First-principles data

compound, symmetry, system, method, calculated band gap [eV]
Cu2ZnSnSeTe3(010) surface, "Cm, monoclinic", 12.7 Å thick film, LDA, 0.4
Cs3KV4N8, "P-4m2, tetragonal", -, PBEsol, 0.5
Nb2Mo2O11, "R-3m, rhombohedral", "nanosheet, 2L", HSE12, 4.1
Sc2ZnAl2(100) surface, "P4/mbm, tetragonal", 9.8 Å thick film, HSE06, 0.0